SrTiO₃–SrZrO₃ perovskite superlattice with (001) orientation, alternating 2 and 2 cation planes, zero stress; HSE06 on r²SCAN+rVV10 geometries (remark: not checked against measurements); energy with respect to 0.5 SrTiO₃ + 0.5 SrZrO₃ in their perovskite phases 62.3 meV per formula unit